DFT results

As measured, Co (β (HCP), P63/mmc) has a mean surface energy of 2.1 J/m². PBE gives the hcp Co(0001) surface (5.9 Å film) (remark: doubtful: it includes the strain energy of another functional's geometry) a surface energy per unit area of 2.15 J/m2.
PBEsol+D3(BJ) predicts that the (010) surface of LiInSe2 in Pna21 (12.6 Å film) (remark: doubtful: it includes the strain energy of another functional's geometry) has a surface energy per unit area of 0.61 J/m2.
PBE predicts that the ordered Ga0.5Al0.5Sb0.25As0.75(11-20) surface in R3m, #160 (8.3 Å film) has a surface energy per unit area of 0.54 J/m2.
LDA predicts that the ordered NbAs0.5P0.5(010) surface in Imm2, #44 (3.4 Å film) (remark: doubtful: it includes the strain energy of another functional's geometry) has a surface energy per unit area of 2.24 J/m2.
PBEsol gives the (110) surface of RuRhAl2 in P4/mmm (6.3 Å film) a surface energy per unit area of 2.46 J/m2.
In the lab, ZrO2 (monoclinic, P21/c) shows a mean surface energy of 2.9 J/m² (surface enthalpy, hydrated surface, averaged over facets, calorimetry on nanoparticles). PBE predicts that the polar orthorhombic ZrO2(010) surface (15.3 Å film) has a surface energy per unit area of 1.59 J/m2.
MACE-MPA-0 (machine-learned potential) gives the ThCr2Si2-type BaRh2As2(101) surface in I4/mmm, #139 (11.5 Å film) a surface energy per unit area of 0.73 J/m2.
AM05 gives the (11-20) surface of PbCdTe2 in R-3m (9.0 Å film) (remark: doubtful: it includes the strain energy of another functional's geometry) a surface energy per unit area of 0.19 J/m2.
MACE-MPA-0+D3(BJ) (machine-learned potential) predicts that the AlN(110) surface in F-43m, #216 (7.7 Å film) has a surface energy per unit area of 2.65 J/m2.
PBEsol gives the Si3CGe2(100) surface in Imm2, #44 (9.0 Å film) a surface energy per unit area of 1.09 J/m2.
r²SCAN predicts that the PtNiGeSi(010) surface in P21/m, #11 (5.3 Å film) has a surface energy per unit area of 1.54 J/m2.
PET-OMat-S (machine-learned potential) predicts that the HfMg(11-20) surface in P-6m2, #187 (4.6 Å film) has a surface energy per unit area of 1.21 J/m2.
PBE predicts that the ilmenite-type MnNiO3(0001) surface (4.6 Å film) (remark: not the ground state; doubtful) has a surface energy per unit area of 0.77 J/m2.
WC predicts that the NaZnSb(100) surface in P4/nmm, #129 (8.8 Å film) has a surface energy per unit area of 0.50 J/m2.
PBE predicts that the GeSiN2O(010) surface in Cc, #9 (11.4 Å film) has a surface energy per unit area of 1.73 J/m2.
PBE gives the (101) surface of tetragonal TlSe in I4/mcm (5.4 Å film) a surface energy per unit area of 0.13 J/m2.